Computed values

Ni2Cu13 (space group P-1)
functional: MS-PBEl
density of states within about 0.4 eV of the Fermi level: 0.423 states/eV per atom

Sc3AgAu2Al3 (space group P31c)
functional: PBEsol
density of states within about 0.4 eV of the Fermi level: 0.413 states/eV per atom

ThSi2-type YSi2 (space group I41/amd), Re substituting for Si, 1 in 20
functional: HSE06
density of states within about 0.4 eV of the Fermi level: 0.365 states/eV per atom

YHfCo4 (space group F-43m)
functional: rVV10
density of states within about 0.4 eV of the Fermi level: 1.249 states/eV per atom
spin polarisation near the Fermi level: -40.07 %
largest spin moment on one atom: 0.889 μB

Ag5Al3 (space group P-4m2), V_{Ag}⁰ (site 1 of 4), 32-atom cell
functional: PBEsol
density of states within about 0.4 eV of the Fermi level: 0.266 states/eV per atom

Ba5Sr4Ca4 (space group P-1), Ba_{i}⁰, 26-atom cell
functional: HSE06
remark: doubtful: the cells may differ in a second way, such as a distortion that only some of them made, so their differences needn't come from the stated change
density of states within about 0.4 eV of the Fermi level: 1.140 states/eV per atom

HfFe4Al8 (space group I4/mmm)
functional: BEEF-vdW
density of states within about 0.4 eV of the Fermi level: 0.517 states/eV per atom
spin polarisation near the Fermi level: -20.41 %
largest spin moment on one atom: 1.308 μB

Nb2MoCN2 (space group P3m1)
functional: optB88-vdW
density of states within about 0.4 eV of the Fermi level: 0.230 states/eV per atom

W4PtCuAl10 (space group I4/mmm), Fe_{Al} (next to 8 Al and 4 W), 5% Fe
functional: BLYP
density of states within about 0.4 eV of the Fermi level: 0.469 states/eV per atom
spin polarisation near the Fermi level: -6.42 %
net spin moment of the cell: 4.068 μB
largest spin moment on one atom: 2.694 μB

Ir3PtAl4 (space group P4/mmm), H_{i}⁰, 32-atom cell
functional: r²SCAN
density of states within about 0.4 eV of the Fermi level: 0.187 states/eV per atom

Zr4GaGe7 (space group C2), Zn substituting for Ga, 1 in 4
functional: r2SCAN+rVV10
density of states within about 0.4 eV of the Fermi level: 0.230 states/eV per atom

InGa2N2As (space group P3m1)
functional: rMS-RPBEl
density of states within about 0.4 eV of the Fermi level: 0.087 states/eV per atom